We ran HSEsol on Pd at the Ni position (Pd_{Ni}) in NiTiBaP2 (space group I-4m2) (1 in 5) and found that its computed maximum bandgap in the neighbourhood of the Fermi energy is 0.313 eV and its computed HOMO-LUMO energy gap ΔE_HL is 0.313 eV.
We ran DFT-HSE06 on Ni at the Zn position (Ni_{Zn}) (site 2 of 3) in 6H-zinc sulfide (1 in 18) (remark: doubtful: the k-mesh, or the interpolation on it, may be too coarse) and found that its computed maximum bandgap in the neighbourhood of the Fermi energy is 0.740 eV and its computed HOMO-LUMO energy gap ΔE_HL is 0.684 eV. As measured, undoped ZnS (6H, P63mc) has a band gap of 3.84 eV.
We ran DFT-HSE06 on a neutral S vacancy (site 1 of 2) in a sheet of HfTiSnS6 (36-atom cell) and found that its computed maximum bandgap in the neighbourhood of the Fermi energy is 1.165 eV and its computed HOMO-LUMO energy gap ΔE_HL is 1.165 eV.
When a neutral vacancy on the As sublattice (V_{As}) (site 2 of 6) in Al2Ga3InAs6 (space group Pm) (48-atom cell) is calculated with DFT-PBEsol, the computed maximum bandgap in the neighbourhood of the Fermi energy is 0.422 eV and the computed HOMO-LUMO energy gap ΔE_HL is 0.000 eV.
We ran SOGGA11-X on NaBC (space group P63/mmc) and found that its computed maximum bandgap in the neighbourhood of the Fermi energy is 3.384 eV and its computed HOMO-LUMO energy gap ΔE_HL is 3.384 eV.
We ran SG4 on Si at the Mg position (Si_{Mg}) in zinc-blende magnesium selenide (space group F-43m) (12.5% Si) (remark: doubtful) and found that its computed maximum bandgap in the neighbourhood of the Fermi energy is 0.623 eV. When undoped MgSe (zinc blende, F-43m) is measured, the band gap is 4.05 eV (300 K).
When Co substituting for Mo in scheelite-type BaMoO4 (space group I41/a) (1 in 4) is calculated with DSH (remark: doubtful: the run may have ended in a false, metastable or unconverged electronic or spin state), the computed maximum bandgap in the neighbourhood of the Fermi energy is 4.053 eV, the computed HOMO-LUMO energy gap ΔE_HL is 4.053 eV and the maximum local spin moment is 3.331 μ_B. Experiment gives undoped BaMoO4 (scheelite, I41/a) an optical gap of 4.5 eV (powder, ball-milled 5 h at 500 rpm, crystallite size 24 nm, UV-Vis absorption).
We ran DFT-HSE06 on Zn3Mg4O7 (space group Imm2) and found that its computed maximum bandgap in the neighbourhood of the Fermi energy is 4.137 eV and its computed HOMO-LUMO energy gap ΔE_HL is 4.137 eV.